Computed values

1. MoReS₃Te (#156), at 6 GPa: r2SCAN+D3(BJ) lattice constant a 3.147 Å, lattice constant c 12.29 Å, density 7.970 g/cm³, mean distance to the nearest neighbour 2.432 Å, shortest distance from Re to its first shell of neighbours 2.333 Å, longest distance from Re to its first shell of neighbours 2.333 Å
2. AlLa₂Ge (#38): LDA density of states within about 0.2 eV of the Fermi level 0.968 states/eV per atom, mean Fermi velocity 2.502 10⁵ m/s
3. LaBa₂SbO₆ (#12): DD-RSH-CAM calculated smallest direct gap 7.278 eV
4. InGa2Al2As5 (I-4m2): PBEsol (remark: doubtful) static dielectric constant 15.4